Simulation summary

According to RPBE, MgSiN₂ [P3m1] (+1% biaxial strain in the (0001) plane) has an energy relative to the unstrained cell of 2.285 meV/atom and a mean in-plane stress, positive in tension of 3.314 GPa.
At the PET-OMat-S (machine-learned potential) level, Ir2Al9 [P21/c] (-3.6% uniaxial strain along [001]) shows an energy relative to the unstrained cell of 12.06 meV/atom and a uniaxial stress, positive in tension of -6.551 GPa.
At the bond-order (force field) level, Cd₂SeTe [P3m1] (-1.5% biaxial strain in the (0001) plane) shows an energy relative to the unstrained cell of 2.797 meV/atom and a mean in-plane stress, positive in tension of -1.080 GPa.
At the GFN1-xTB (tight binding) level, Ga2PAs [Pm] (-1.2% biaxial strain in the (010) plane) shows an energy relative to the unstrained cell of 2.623 meV/atom and a mean in-plane stress, positive in tension of -1.520 GPa.
At the rigid-ion Morse (force field) level, MgZn₄O₅ [C2/m] (-1.5% biaxial strain in the (001) plane) shows an energy relative to the unstrained cell of 4.983 meV/atom and a mean in-plane stress, positive in tension of -5.989 GPa.
According to DFT (PBE), elpasolite K₂NaAlF₆ (-2% biaxial strain in the (111) plane) has an energy relative to the unstrained cell of 3.313 meV/atom and a mean in-plane stress, positive in tension of -1.887 GPa.
According to DFT-LDA, BaSrTi₂O₆ [Fm3̄m] (-1.2% biaxial strain in the (110) plane) has an energy relative to the unstrained cell of 4.825 meV/atom and a mean in-plane stress, positive in tension of -5.152 GPa.
According to MEAM (force field), MnCoNi₆ [P4/mmm] (+3% biaxial strain in the (001) plane) has an energy relative to the unstrained cell of 12.83 meV/atom and a mean in-plane stress, positive in tension of 5.925 GPa.
At the SevenNet-0 (machine-learned potential) level, ScIn₂GaN₄ [Cm] (-1% biaxial strain in the (001) plane) shows an energy relative to the unstrained cell of 1.836 meV/atom and a mean in-plane stress, positive in tension of -2.042 GPa.
According to DFT (PBE), SnSi₃ [P3m1] (-0.8% biaxial strain in the (0001) plane) has an energy relative to the unstrained cell of 1.584 meV/atom and a mean in-plane stress, positive in tension of -1.300 GPa.
At the DFT-LDA level, WMoS₂Te₂ [P6̄m2] (+0.5% uniaxial strain along [0001]) shows an energy relative to the unstrained cell of 0.053 meV/atom and a uniaxial stress, positive in tension of 0.268 GPa.
At the r2SCAN meta-GGA level, Ca₃CdO₄ [Cmmm] (-1.5% uniaxial strain along [100]) shows an energy relative to the unstrained cell of 1.868 meV/atom and a uniaxial stress, positive in tension of -2.765 GPa.
At the DFT (PBE) level, Ga₃Al₂As₃Sb₂ [I4̄m2] (+1.5% uniaxial strain along [110]) shows an energy relative to the unstrained cell of 1.162 meV/atom and a uniaxial stress, positive in tension of 0.994 GPa.
According to r2SCAN meta-GGA, Ba3Ti2SnO9 [Cmm2] (+1.2% uniaxial strain along [010]) has an energy relative to the unstrained cell of 1.586 meV/atom and a uniaxial stress, positive in tension of 3.223 GPa.
According to DFT (PBE), GaAlSb₂ [P3m1] (-4.5% biaxial strain in the (11-20) plane, other dimensions held) has an energy relative to the unstrained cell of 49.49 meV/atom and a mean in-plane stress, positive in tension of -6.308 GPa.
At the DFT (PBEsol) level, tetragonal perovskite PbTiO₃ (+0.5% uniaxial strain along [001]) shows an energy relative to the unstrained cell of -0.049 meV/atom and a uniaxial stress, positive in tension of 0.046 GPa.